Simulation summary

Q: What does PBE0-D3(BJ)//ωB97X-D3(BJ) give for the gas-phase protolysis MoH2(EtCp)2 + HCl → MoH(EtCp)2Cl + H2 (remark: the same calculation in ωB97M-V missed its lab check on transition metals' reaction enthalpies)?
A: The reaction enthalpy at 298 K is -51.8 kJ/mol.

Task: estimate the ωB97M-V//ωB97X-D3(BJ) result for the formation of Nb(CH₃O)₄(HCHO) and NH₃ from Nb(CH₃O)₅ and NH₂ via gas-phase abstraction (remark: this method missed its lab check on transition metals' reaction enthalpies).
Answer: reaction enthalpy at 298 K -60.5 kJ/mol, Gibbs energy of reaction at 100 °C and 1 bar -63.2 kJ/mol, Gibbs energy of reaction at 200 °C and 1 bar -64.0 kJ/mol, Gibbs energy of reaction at 300 °C and 1 bar -65.0 kJ/mol and Gibbs energy of reaction at 400 °C and 1 bar -65.9 kJ/mol

Q: What does r2SCAN-D4//ωB97X-D3(BJ) give for In(CH₃)₃ + GeH₂ → In(GeH₂CH₃)(CH₃)₂ (insertion, gas phase)?
A: The reaction enthalpy at 298 K is -227.0 kJ/mol.

Task: estimate the ωB97M-V//ωB97X-D3(BJ) result for the oxidative addition reaction RhH(PF₃)₃ + SiH₄ → RhH₂(SiH₃)(PF₃)₃ in the gas phase (remark: this method missed its lab check on transition metals' reaction enthalpies).
Answer: reaction enthalpy at 298 K -87.2 kJ/mol, Gibbs energy of reaction at 100 °C and 1 bar -29.4 kJ/mol, Gibbs energy of reaction at 200 °C and 1 bar -13.7 kJ/mol, Gibbs energy of reaction at 300 °C and 1 bar 1.8 kJ/mol and Gibbs energy of reaction at 400 °C and 1 bar 17.1 kJ/mol

Task: estimate the PW6B95-D3(BJ)//ωB97X-D3(BJ) result for the gas-phase reaction Hf(MeCp)2(CH3)2 + SiH3OSiOSiH3 → Hf(Si(CH3)(OSiH3)2)(MeCp)2(CH3) (second reactant: a molecular model of a twofold Si, which is a silylene; surface modeled: silica) (remark: not checked against measurements).
Answer: reaction enthalpy at 298 K -175.2 kJ/mol

Q: What does r2SCAN-D4//ωB97X-D3(BJ) give for the gas-phase reaction Pt(CH₃O)F₅ + CH₃OH → Pt(CH₃O)₂F₄ + HF (remark: the same calculation in ωB97M-V missed its lab check on transition metals' reaction enthalpies; a species has a lower, rearranged form; strong spin-orbit coupling is left out)?
A: The reaction enthalpy at 298 K is -106.1 kJ/mol.

Q: What does r2SCAN-D4//ωB97X-D3(BJ) give for the gas-phase reaction AlH(CH₃)₂ + CH₃SH → Al(CH₃S)(CH₃)₂ + H₂?
A: The reaction enthalpy at 298 K is -107.5 kJ/mol.

Task: estimate the PW6B95-D3(BJ)//ωB97X-D3(BJ) result for the gas-phase reaction Hf(CH₃O)₄ + HCOOH → Hf(CH₃O)₃(HCOO) + CH₃OH (remark: the same calculation in ωB97M-V missed its lab check on transition metals' reaction enthalpies).
Answer: reaction enthalpy at 298 K -31.2 kJ/mol